{"formula": "low-density a-InGaZnO₄ (ρ = 4.75 g/cm³)", "case": "O atom (bonded to 2 In and 1 Zn; 3.63 Å from the defect) at interstitial H (charge +1; as a hydroxyl; nearest metals Ga at 2.4 Å, Zn at 2.6 Å, In at 2.7 Å, Ga at 3.2 Å and Zn at 3.3 Å)", "xc": "LAK on r²SCAN geometries", "remark": "such values missed their lab check; a learned potential made the glass; includes a lasting rearrangement of the glass", "¹⁷O quadrupole coupling constant (C_Q) [MHz]": 2.45}
{"formula": "a-GaZnO (Ga:Zn = 5:1)", "case": "O atom (bonded to 3 Ga; 3.03 Å from the defect) at an O vacancy (charge 0; the missing O was bonded to 3 Ga; nearest metals Ga at 1.5 Å, Ga at 1.8 Å, Ga at 2.4 Å, Zn at 3.2 Å and Ga at 3.5 Å)", "xc": "r2SCAN meta-GGA", "remark": "such values missed their lab check; a learned potential made the glass", "¹⁷O quadrupole coupling constant (C_Q) [MHz]": 5.86, "electric field gradient asymmetry parameter": 0.05}
{"formula": "a-InZnO (In:Zn = 1:2)", "case": "O atom (bonded to 2 In and 2 Zn; 2.98 Å from the defect) at interstitial H (charge -1; as H on metal; nearest metals Zn at 1.6 Å, In at 1.8 Å, Zn at 2.4 Å, Zn at 2.9 Å and Zn at 3.1 Å)", "xc": "HSE06 on r²SCAN geometries", "remark": "such values missed their lab check; a learned potential made the glass; usually not the lowest form at this charge", "¹⁷O quadrupole coupling constant (C_Q) [MHz]": 2.70}
{"formula": "amorphous Ga2O3", "case": "O atom (bonded to 3 Ga; 3.40 Å from the defect) at interstitial H (charge -1; as a hydroxyl; nearest metals Ga at 2.4 Å, Ga at 2.5 Å, Ga at 2.7 Å, Ga at 3.3 Å and Ga at 3.3 Å)", "xc": "LAK on r²SCAN geometries", "remark": "such values missed their lab check; a learned potential made the glass; metals trap two of the electrons; includes a lasting rearrangement of the glass", "¹⁷O quadrupole coupling constant (C_Q) [MHz]": 5.77}
{"formula": "amorphous In-Ga-Zn oxide (In:Ga:Zn = 2:3:1)", "case": "O atom (bonded to 3 Ga; 3.14 Å from the defect) at interstitial H (charge -1; as a hydroxyl; nearest metals In at 2.6 Å, Ga at 2.8 Å, In at 2.9 Å, Ga at 3.0 Å and In at 3.1 Å)", "xc": "HSE06 on r²SCAN geometries", "remark": "such values missed their lab check; a learned potential made the glass; metals trap two of the electrons, and in HSE06 such forms are almost never as stable as charge +1; includes a lasting rearrangement of the glass", "¹⁷O quadrupole coupling constant (C_Q) [MHz]": 4.74}
{"formula": "a-GaZnO (Ga:Zn = 1:1)", "case": "O atom (bonded to 1 Ga and 3 Zn; 3.94 Å from the defect) at interstitial H (charge -1; as a hydroxyl; nearest metals Ga at 2.4 Å, Zn at 2.5 Å, Zn at 2.5 Å, Ga at 2.8 Å and Ga at 3.0 Å)", "xc": "LAK on r²SCAN geometries", "remark": "such values missed their lab check; a learned potential made the glass; metals trap two of the electrons", "¹⁷O quadrupole coupling constant (C_Q) [MHz]": -1.69}
{"formula": "amorphous In-Ga-Zn-O (In:Ga:Zn = 2:1:3)", "case": "O atom (bonded to 1 Ga and 3 Zn at 1.84 to 2.15 Å), defect-free quenched configuration #6", "xc": "LAK on r²SCAN geometries", "remark": "such values missed their lab check; a learned potential made the glass", "¹⁷O quadrupole coupling constant (C_Q) [MHz]": -2.97}
{"formula": "a-InGaO (In:Ga = 1:5)", "case": "O atom (bonded to 3 Ga at 1.82 to 1.92 Å), defect-free quenched configuration #6", "xc": "LAK on r²SCAN geometries", "remark": "such values missed their lab check; a learned potential made the glass", "¹⁷O quadrupole coupling constant (C_Q) [MHz]": 3.75}
{"formula": "a-InGaO (In:Ga = 1:2)", "case": "O atom (bonded to 3 Ga; 2.47 Å from the defect) at interstitial H (charge +1; as a hydroxyl; nearest metals Ga at 2.4 Å, In at 2.6 Å, Ga at 3.1 Å, Ga at 3.2 Å and In at 3.2 Å)", "xc": "LAK on r²SCAN geometries", "remark": "such values missed their lab check; a learned potential made the glass; includes a lasting rearrangement of the glass", "¹⁷O quadrupole coupling constant (C_Q) [MHz]": 4.58}
{"formula": "amorphous In-Ga-Zn-O (In:Ga:Zn = 4:1:1)", "case": "O atom (bonded to 2 In, 1 Ga and 1 Zn; to 2 In and 1 Zn without the defect; 2.53 Å from the defect) at interstitial H (charge -1; as H on metal; nearest metals Zn at 1.6 Å, In at 1.9 Å, Ga at 2.8 Å, In at 2.9 Å and Ga at 3.0 Å)", "xc": "HSE06 on r²SCAN geometries", "remark": "such values missed their lab check; a learned potential made the glass; usually not the lowest form at this charge; includes a lasting rearrangement of the glass", "¹⁷O quadrupole coupling constant (C_Q) [MHz]": -1.97}
{"formula": "amorphous In-Ga-Zn-O (In:Ga:Zn = 1:4:1)", "case": "O atom (bonded to 3 Ga; 2.95 Å from the defect) at interstitial H (charge +1; as a hydroxyl; nearest metals Ga at 2.4 Å, Ga at 2.4 Å, Ga at 2.8 Å, Zn at 2.9 Å and Ga at 3.0 Å)", "xc": "r2SCAN meta-GGA", "remark": "such values missed their lab check; a learned potential made the glass", "¹⁷O quadrupole coupling constant (C_Q) [MHz]": 6.75, "electric field gradient asymmetry parameter": 0.20}
{"formula": "amorphous In-Ga-Zn oxide (In:Ga:Zn = 1:1:4)", "case": "O atom (bonded to 1 In and 3 Zn; 3.07 Å from the defect) at an O vacancy with one H 3.0 Å away (charge -1; as H on metal; the missing O was bonded to 1 In and 2 Zn; the metals nearest to the vacant site are In at 1.5 Å, Zn at 1.7 Å, Zn at 2.6 Å, Ga at 3.1 Å and Zn at 3.1 Å)", "xc": "LAK on r²SCAN geometries", "remark": "such values missed their lab check; a learned potential made the glass; metals trap two of the electrons, and in HSE06 such forms are almost never as stable as charge +1", "¹⁷O quadrupole coupling constant (C_Q) [MHz]": 3.30}
{"formula": "amorphous In-Ga-Zn-O (In:Ga:Zn = 2:1:2)", "case": "O atom (bonded to 1 Ga and 3 Zn; 2.74 Å from the defect) at an O vacancy (charge 0; the missing O was bonded to 1 In, 1 Ga and 1 Zn; nearest metals Ga at 1.7 Å, Zn at 1.8 Å, Zn at 2.6 Å, In at 2.9 Å and Ga at 3.7 Å)", "xc": "HSE06 on r²SCAN geometries", "remark": "such values missed their lab check; a learned potential made the glass", "¹⁷O quadrupole coupling constant (C_Q) [MHz]": -3.96}
{"formula": "a-InGaO (In:Ga = 2:1)", "case": "O atom (bonded to 4 In; 2.83 Å from the defect) at interstitial H (charge +1; as a hydroxyl; nearest metals In at 2.5 Å, In at 2.7 Å, Ga at 2.7 Å, In at 2.7 Å and In at 2.9 Å)", "xc": "r2SCAN meta-GGA", "remark": "such values missed their lab check; a learned potential made the glass", "¹⁷O quadrupole coupling constant (C_Q) [MHz]": 4.15, "electric field gradient asymmetry parameter": 0.51}
{"formula": "amorphous In-Ga-Zn-O (In:Ga:Zn = 5:1:3)", "case": "O atom (bonded to 1 In, 1 Ga and 2 Zn; 2.53 Å from the defect) at an O vacancy with one H 2.4 Å away (charge -1; as H on metal; the missing O was bonded to 2 In, 1 Ga and 1 Zn; the metals nearest to the vacant site are In at 1.5 Å, In at 1.8 Å, Zn at 2.6 Å, Ga at 2.9 Å and Zn at 3.7 Å)", "xc": "HSE06 on r²SCAN geometries", "remark": "such values missed their lab check; a learned potential made the glass; it may ionize in a larger cell; metals trap two of the electrons, and in HSE06 such forms are almost never as stable as charge +1", "¹⁷O quadrupole coupling constant (C_Q) [MHz]": 3.88}
{"formula": "amorphous In-Ga-Zn oxide (In:Ga:Zn = 3:1:1)", "case": "O atom (bonded to 2 In and 1 Ga at 1.87 to 2.08 Å), defect-free, quenched sample 6", "xc": "r²SCAN with semicore states", "remark": "such values missed their lab check; a learned potential made the glass", "¹⁷O quadrupole coupling constant (C_Q) [MHz]": 3.70}
{"formula": "a-InGaO (In:Ga = 1:1)", "case": "O atom (bonded to 2 In and 2 Ga at 1.87 to 2.23 Å), defect-free quenched configuration #6", "xc": "LAK on r²SCAN geometries", "remark": "such values missed their lab check; a learned potential made the glass", "¹⁷O quadrupole coupling constant (C_Q) [MHz]": 2.39}
{"formula": "amorphous In-Ga-Zn oxide (In:Ga:Zn = 3:2:1)", "case": "O atom (bonded to 3 In and 1 Ga at 1.83 to 2.64 Å), defect-free, quenched sample 3", "xc": "LAK on r²SCAN geometries", "remark": "such values missed their lab check; a learned potential made the glass", "¹⁷O quadrupole coupling constant (C_Q) [MHz]": 2.80}
{"formula": "amorphous In-Ga-Zn-O (In:Ga:Zn = 1:1:2)", "case": "O atom (bonded to 1 In, 2 Ga and 1 Zn; 3.28 Å from the defect) at an O vacancy (charge +2; the missing O was bonded to 2 In and 1 Ga; nearest metals In at 2.3 Å, In at 2.3 Å, Ga at 3.2 Å, Ga at 3.3 Å and Ga at 3.3 Å)", "xc": "HSE06 on r²SCAN geometries", "remark": "such values missed their lab check; a learned potential made the glass; includes a lasting rearrangement of the glass", "¹⁷O quadrupole coupling constant (C_Q) [MHz]": 4.29}
{"formula": "amorphous In-Zn oxide (In:Zn = 5:1)", "case": "O atom (bonded to 4 In; 2.74 Å from the defect) at interstitial H (charge -1; as H on metal; nearest metals In at 1.9 Å, In at 2.0 Å, Zn at 2.7 Å, In at 2.9 Å and In at 3.5 Å)", "xc": "LAK on r²SCAN geometries", "remark": "such values missed their lab check; a learned potential made the glass; usually not the lowest form at this charge; includes a lasting rearrangement of the glass", "¹⁷O quadrupole coupling constant (C_Q) [MHz]": -1.21}
{"formula": "a-GaZnO (Ga:Zn = 2:1)", "case": "O atom (bonded to 3 Ga; 2.85 Å from the defect) at interstitial H (charge +1; as a hydroxyl; nearest metals Zn at 2.3 Å, Ga at 2.4 Å, Zn at 2.5 Å, Ga at 2.7 Å and Ga at 3.2 Å)", "xc": "HSE06 on r²SCAN geometries", "remark": "such values missed their lab check; a learned potential made the glass; includes a lasting rearrangement of the glass", "¹⁷O quadrupole coupling constant (C_Q) [MHz]": 6.41}
{"formula": "amorphous In-Ga-Zn-O (In:Ga:Zn = 5:1:6)", "case": "O atom (bonded to 2 In and 2 Ga; 3.95 Å from the defect) at an O vacancy (charge 0; the missing O was bonded to 2 In and 2 Zn; nearest metals In at 1.7 Å, Zn at 1.7 Å, In at 2.4 Å, Zn at 2.7 Å and Zn at 3.1 Å)", "xc": "LAK on r²SCAN geometries", "remark": "such values missed their lab check; a learned potential made the glass", "¹⁷O quadrupole coupling constant (C_Q) [MHz]": 3.10}
{"formula": "a-InZnO (In:Zn = 1:5)", "case": "O atom (bonded to 4 Zn; 2.75 Å from the defect) at an O vacancy (charge +2; the missing O was bonded to 2 In and 2 Zn; nearest metals Zn at 2.3 Å, Zn at 2.4 Å, In at 2.4 Å, In at 2.7 Å and Zn at 2.9 Å)", "xc": "r2SCAN meta-GGA", "remark": "such values missed their lab check; a learned potential made the glass", "¹⁷O quadrupole coupling constant (C_Q) [MHz]": 2.43, "electric field gradient asymmetry parameter": 0.86}
{"formula": "amorphous In-Ga-Zn-O (In:Ga:Zn = 2:1:1)", "case": "O atom (bonded to 1 In, 1 Ga and 1 Zn; 3.79 Å from the defect) at an O vacancy (charge +2; the missing O was bonded to 3 In and 1 Zn; nearest metals In at 2.2 Å, In at 2.4 Å, In at 2.4 Å, Zn at 2.9 Å and Ga at 3.5 Å)", "xc": "LAK on r²SCAN geometries", "remark": "such values missed their lab check; a learned potential made the glass; includes a lasting rearrangement of the glass", "¹⁷O quadrupole coupling constant (C_Q) [MHz]": 4.01}
{"formula": "a-GaZnO (Ga:Zn = 1:2)", "case": "O atom (bonded to 4 Zn; 3.58 Å from the defect) at interstitial H (charge -1; as a hydroxyl; nearest metals Zn at 2.5 Å, Ga at 2.5 Å, Zn at 2.6 Å, Zn at 2.7 Å and Zn at 3.0 Å)", "xc": "LAK on r²SCAN geometries", "remark": "such values missed their lab check; a learned potential made the glass; metals trap two of the electrons, and in HSE06 such forms are almost never as stable as charge +1; includes a lasting rearrangement of the glass", "¹⁷O quadrupole coupling constant (C_Q) [MHz]": -2.50}
{"formula": "a-In₂O₃", "case": "O atom (bonded to 4 In; 2.02 Å from the defect) at interstitial H (charge +1; as a hydroxyl; nearest metals In at 2.4 Å, In at 2.4 Å, In at 2.5 Å, In at 2.7 Å and In at 3.5 Å)", "xc": "r2SCAN meta-GGA", "remark": "such values missed their lab check; a learned potential made the glass; the structure isn't a minimum in HSE06", "¹⁷O quadrupole coupling constant (C_Q) [MHz]": 2.03, "electric field gradient asymmetry parameter": 0.45}
{"formula": "a-InGaO (In:Ga = 3:1)", "case": "O atom (bonded to 2 In and 2 Ga; 2.90 Å from the defect) at an O vacancy (charge +2; the missing O was bonded to 4 In; nearest metals In at 2.5 Å, In at 2.6 Å, In at 2.7 Å, In at 2.8 Å and Ga at 2.9 Å)", "xc": "HSE06 on r²SCAN geometries", "remark": "such values missed their lab check; a learned potential made the glass", "¹⁷O quadrupole coupling constant (C_Q) [MHz]": 2.81}